First-principles data

Formula & Space group & Functional & Formation energy per atom [eV per atom] \\
\hline
TiGe$_{3}$O$_{8}$ & P2/m, no. 10 & r2SCAN & -2.19 \\
Gd$_{3}$GaO$_{6}$ & Cm, no. 8 & PBEsol & -2.98 \\
ordered Mg$_{0.2}$Hg$_{0.2}$Zn$_{0.6}$S & R3m, no. 160 & PET-OMat-S+D3(BJ) (machine-learned potential) & -0.84 \\
Cs2NbOCl5 & I4mm & SevenNet-l3i5 (machine-learned potential) & -1.85 \\